DFT results

Compound, System, Functional, Remark, "Segregation energy at the most stable site, relative to a substitutional site in bulk Al (negative = favorable segregation) [eV]"
Si at the Al Σ11 (332) symmetric tilt GB with [1-10] tilt axis (fcc), Γ = 1/1.12 atoms/nm², r²SCAN, this method missed its lab check, -0.32